{"formula": "chalcopyrite BeGeAs2", "xc": "DFT-r2SCAN", "formation energy [eV atom⁻¹]": -0.24}
{"formula": "U3PtK2O12", "sg": "R-3m", "xc": "DFT-r2SCAN", "formation energy [eV atom⁻¹]": -2.63}
{"formula": "AlCuNi6", "sg": "P4/mmm", "xc": "DFT-r2SCAN", "formation energy [eV atom⁻¹]": -0.17}
{"formula": "Cu4Ba3Si2", "sg": "C2/m", "xc": "DFT-r2SCAN", "formation energy [eV atom⁻¹]": -0.23}
{"formula": "Ba2HgAsP", "sg": "Cmc21", "xc": "r2SCAN+rVV10", "formation energy [eV atom⁻¹]": -1.06}
{"formula": "Ti3Mn2Si3", "sg": "Cmcm", "xc": "DFT-r2SCAN", "formation energy [eV atom⁻¹]": -0.61}
{"formula": "CoFe7", "sg": "P4/mmm", "xc": "DFT-r2SCAN", "formation energy [eV atom⁻¹]": -0.06}
{"formula": "indium manganite (MnInO3)", "sg": "P2_1/m", "xc": "r2SCAN+U", "formation energy [eV atom⁻¹]": -1.91}
{"formula": "CaPb2RuO6", "sg": "R-3", "xc": "DFT-r2SCAN", "formation energy [eV atom⁻¹]": -1.59}
{"formula": "Fe17Ce2H3", "sg": "R-3m", "xc": "DFT-r2SCAN", "formation energy [eV atom⁻¹]": -0.03}
{"formula": "PtYbO3", "sg": "Cmcm", "xc": "DFT-r2SCAN", "formation energy [eV atom⁻¹]": -1.88}
{"formula": "mercury telluride (HgTe)", "sg": "Pnma", "observed": "HgTe (cubic, F-43m): formation enthalpy -32.2 kJ/mol, or -0.167 eV/atom (298 K)", "xc": "r2SCAN+rVV10", "formation energy [eV atom⁻¹]": -0.14}